Calculated properties

Formula, System, Method, Remark, Result
Bi₂Sb₂Se₃Te₃, "neutral antimony vacancy (V_Sb) (next to 1 Se and 5 Te) in a sheet, 20-atom supercell, referenced to the pure elements", revTPSS, doubtful: it includes the strain energy of another functional's geometry, formation energy 1.68 eV
B2 CoAl, "(110) facet, 8.0 Å thick film", PBEsol, -, density of states within about 0.2 eV of the Fermi level 0.720 states/eV per atom